First-principles data

gaseous MoCp2(OH)⁺, singlet, cation of: bis(cyclopentadienyl)(hydroxo)molybdenum by r²SCAN-D4//ωB97X-D3(BJ) -> electronic energy difference (triplet minus singlet) 0.27 eV
gaseous HfCp2Br⁻, singlet, anion of: bromobis(cyclopentadienyl)hafnium by ωB97M-V//ωB97X-D3(BJ) -> electronic energy difference (triplet minus singlet) 0.19 eV
gaseous MoCp(CO)2⁻, singlet, anion of: dicarbonyl(cyclopentadienyl)molybdenum by ωB97M-V//ωB97X-D3(BJ) -> electronic energy difference (triplet minus singlet) 0.18 eV
gaseous Sb(SiH3)2⁺, singlet, cation of: bis(silyl)antimony by B2GP-PLYP-D3(BJ)//ωB97X-D3(BJ) -> electronic energy difference (triplet minus singlet) 0.18 eV
gaseous IrOBr2⁺, singlet, cation of: dibromooxoiridium by B2GP-PLYP-D3(BJ)//ωB97X-D3(BJ) -> electronic energy difference (triplet minus singlet) 0.34 eV
gaseous Mo(NtBu)(NH2)2, name: diamido(tert-butylimido)molybdenum by r²SCAN-D4//ωB97X-D3(BJ) (remark: a ground state's spin is unsure) -> electronic energy difference (triplet minus singlet) -0.14 eV
gaseous Sc(SH), name: (sulfanyl)scandium by PBE0-D3(BJ)//ωB97X-D3(BJ) (remark: a ground state's spin is unsure) -> electronic energy difference (triplet minus singlet) -0.03 eV
gaseous Y(EtCp)2⁻, singlet, anion of: bis(ethylcyclopentadienyl)yttrium by B2GP-PLYP-D3(BJ)//ωB97X-D3(BJ) -> electronic energy difference (triplet minus singlet) 0.11 eV
gaseous Ir(CO)2⁺, singlet, cation of: dicarbonyliridium by B2GP-PLYP-D3(BJ)//ωB97X-D3(BJ) (remark: a ground state's spin is unsure; the ion may have a lower form) -> electronic energy difference (triplet minus singlet) 0.38 eV
gaseous Ta(O)H2⁻, singlet, anion of: dihydridooxotantalum by ωB97M-V//ωB97X-D3(BJ) (remark: a ground state's spin is unsure; spin-contaminated) -> electronic energy difference (triplet minus singlet) 0.01 eV
gaseous OsOF⁺, singlet, cation of: fluorooxoosmium by r²SCAN-D4//ωB97X-D3(BJ) (remark: a ground state's spin is unsure) -> electronic energy difference (triplet minus singlet) -0.13 eV
gaseous IrS2⁻, singlet, anion of: iridium disulfide by PBE0-D3(BJ)//ωB97X-D3(BJ) -> electronic energy difference (triplet minus singlet) 0.47 eV
gaseous Se(vinyl)⁺, singlet, rearranged, cation of: vinylselenium by ωB97M-V//ωB97X-D3(BJ) (remark: a ground state's spin is unsure) -> electronic energy difference (triplet minus singlet) 0.12 eV
gaseous RuOF4, name: tetrafluorooxoruthenium by PBE0-D3(BJ)//ωB97X-D3(BJ) -> electronic energy difference (triplet minus singlet) 0.26 eV
gaseous Rh(NH2)2⁺, singlet, cation of: diamidorhodium by ωB97M-V//ωB97X-D3(BJ) (remark: a ground state's spin is unsure; spin-contaminated) -> electronic energy difference (triplet minus singlet) 0.07 eV, E_elec(quintet) − E_elec(singlet) 0.43 eV
gaseous RuI(CO)2⁺, singlet, cation of: dicarbonyliodoruthenium by B2GP-PLYP-D3(BJ)//ωB97X-D3(BJ) -> electronic energy difference (triplet minus singlet) 0.50 eV
gaseous HfF2(NH3), name: amminedifluorohafnium by r²SCAN-D4//ωB97X-D3(BJ) (remark: the spin-orbit correction may lower a closed shell slightly too much) -> electronic energy difference (triplet minus singlet) 0.39 eV
gaseous IrO2Br2⁺, singlet, cation of: dibromodioxoiridium by B2GP-PLYP-D3(BJ)//ωB97X-D3(BJ) -> electronic energy difference (triplet minus singlet) 1.15 eV
gaseous InO2⁺, singlet, cation of: indium dioxide by r²SCAN-D4//ωB97X-D3(BJ) (remark: a ground state's spin is unsure) -> electronic energy difference (triplet minus singlet) -0.02 eV
gaseous ScF2⁻, singlet, anion of: scandium difluoride by r²SCAN-D4//ωB97X-D3(BJ) -> electronic energy difference (triplet minus singlet) 0.18 eV
gaseous IrMeCl⁻, singlet, rearranged, anion of: chloro(methyl)iridium by r²SCAN-D4//ωB97X-D3(BJ) (remark: a ground state's spin is unsure) -> electronic energy difference (triplet minus singlet) 0.25 eV
gaseous RuFCl3, name: trichlorofluororuthenium by PBE0-D3(BJ)//ωB97X-D3(BJ) (remark: a ground state's spin is unsure) -> electronic energy difference (triplet minus singlet) 0.09 eV, E_elec(quintet) − E_elec(singlet) -0.04 eV
gaseous IrCl4⁺, singlet, cation of: iridium tetrachloride by B2GP-PLYP-D3(BJ)//ωB97X-D3(BJ) -> electronic energy difference (triplet minus singlet) 0.46 eV
gaseous TaMe3, name: trimethyltantalum by B2GP-PLYP-D3(BJ)//ωB97X-D3(BJ) (remark: a ground state's spin is unsure) -> electronic energy difference (triplet minus singlet) 0.08 eV
gaseous RuCl3(OH), name: trichloro(hydroxo)ruthenium by B2GP-PLYP-D3(BJ)//ωB97X-D3(BJ) -> electronic energy difference (triplet minus singlet) 0.36 eV, E_elec(quintet) − E_elec(singlet) 0.38 eV
gaseous Rh(NMe2)2⁻, singlet, anion of: bis(dimethylamido)rhodium by ωB97M-V//ωB97X-D3(BJ) (remark: a ground state's spin is unsure; spin-contaminated) -> electronic energy difference (triplet minus singlet) -0.03 eV
gaseous ZrCl2(NMe2)⁻, singlet, anion of: dichloro(dimethylamido)zirconium by r²SCAN-D4//ωB97X-D3(BJ) -> electronic energy difference (triplet minus singlet) 0.05 eV
gaseous HfCpMe, name: (cyclopentadienyl)(methyl)hafnium by ωB97M-V//ωB97X-D3(BJ) (remark: spin-contaminated) -> electronic energy difference (triplet minus singlet) 0.27 eV
gaseous RuOI2, name: diiodooxoruthenium by r²SCAN-D4//ωB97X-D3(BJ) (remark: a ground state's spin is unsure) -> electronic energy difference (triplet minus singlet) -0.02 eV
gaseous Ir(PMe3)⁻, singlet, anion of: (trimethylphosphine)iridium by r²SCAN-D4//ωB97X-D3(BJ) (remark: a ground state's spin is unsure; more diffuse functions might bind the anion more; the ion is at best metastable) -> electronic energy difference (triplet minus singlet) 0.17 eV
gaseous Mg(thd)⁻, singlet, anion of: (2,2,6,6-tetramethyl-3,5-heptanedionato)magnesium by PBE0-D3(BJ)//ωB97X-D3(BJ) -> electronic energy difference (triplet minus singlet) 0.26 eV
gaseous Ru(PF3)3, name: tris(trifluorophosphine)ruthenium by r²SCAN-D4//ωB97X-D3(BJ) (remark: a ground state's spin is unsure) -> electronic energy difference (triplet minus singlet) 0.02 eV